Calculated properties

When the Wulff shape of rutile (P42/mnm) TiO2 (with water at a chemical potential of -1.0 eV from a free molecule's energy at 0 K, built from the faces (001), (100), (101), (110)) is calculated with r²SCAN+rVV10 (remark: not checked against measurements), the area share of the (110) faces is 57 %, the area share of the (101) faces is 38 %, the area share of the (100) faces is 6 % and the area share of the (001) faces is 0.0 %.